First-principles data

tetragonal Zr7Mo [P4/mmm, No. 123] by MS-B86bl -> volume 21.7 Å³/atom
TiIr2Cu [I4/mmm] by PET-OMat-S (machine-learned potential) -> elastic constant C44 120.4 GPa, Poisson's ratio (Hill average) 0.346, longitudinal speed of sound in a polycrystal 4.703 km/s, transverse speed of sound in a polycrystal 2.279 km/s, elastic Debye temperature 315.6 K
orthorhombic TaMoPd2 [Cmmm, No. 65] by PET-OMAD-S (machine-learned potential) -> lowest optical phonon at the zone centre (negative if imaginary) 81.48 cm⁻¹
tetragonal In2Al3Sb5 [I-4m2, No. 119], at 1 GPa by DFT-r2SCAN -> calculated band gap 1.23 eV